Computed values

r2SCAN+rVV10 predicts that the reaction CH3* → CH3(g) (desorption of a radical) at a surface C atom on 4H-SiC(000-1), otherwise H-terminated (H on an adjacent C, 0.98 nm² surface cell) (remark: not checked against measurements) has a desorption energy of 3.59 eV.
r2SCAN+rVV10 predicts that the reaction C2H5* → C2H5(g) (desorption of a radical) at a surface As adatom on otherwise clean GaAs(111)B-2×2 (a neighbouring As bears nothing, 1.66 nm² cell) (remark: not checked against measurements) has a desorption energy of 0.70 eV.
HSE06-D3(BJ)//r2SCAN+rVV10 predicts that the reaction Cl* → Cl(g) (desorption of a radical) at a surface In atom on otherwise clean (2×4)-reconstructed (001) surface of InP with mixed dimers (one P neighbor left uncapped, A_cell = 2.77 nm²) (remark: not checked against measurements) has a desorption energy of 2.70 eV.
r2SCAN+rVV10 gives the reaction CH3* → CH3(g) (desorption of a radical) at a surface Ga atom on GaN(0001) surface with spectator H adatoms away from the reaction site (0.75 ML H coverage, H on an adjacent Ga, 1.05 nm² surface cell) (remark: not checked against measurements) a desorption energy of 3.28 eV.
rev-vdW-DF2//r2SCAN+rVV10 gives the reaction Cl* → Cl(g) (desorption of a radical) at a surface As atom on β2(2×4) GaAs (001) slab with an otherwise bare surface (a neighbouring As bears nothing, the dimer is a top one, 2.55 nm² cell) (remark: not checked against measurements) a desorption energy of 1.93 eV.
rev-vdW-DF2//r2SCAN+rVV10 predicts that the reaction H* → H(g) (desorption of a radical) at a surface Al atom on H-covered AlN(0001) (H on three top atoms in four, 1.00 nm² cell) (remark: not checked against measurements) has a desorption energy of 3.78 eV.
rev-vdW-DF2//r2SCAN+rVV10 gives the reaction CH3* → CH3(g) (desorption of a radical) at a surface Ga atom on otherwise unpassivated GaSb(110) surface (one Sb neighbor left uncapped, A_cell = 1.58 nm²) (remark: not checked against measurements) a desorption energy of 1.65 eV.